- Sr6Se3TeS2 [C2/m], with the lattice vectors of Ba6Se3TeS2: PET-OMAD-S (machine-learned potential) lowest optical phonon frequency at Γ (imaginary shown as negative) 23.80 1/cm